The point defect N_O in orthorhombic PbZrO3 (4f position, CN = 2 (Zr), average bond length 2.05 Å) was studied in r2SCAN (remark: this charge state isn't settled), where its local moment on the N atom (charge +2, in its PAW sphere) equals 0.41 μB.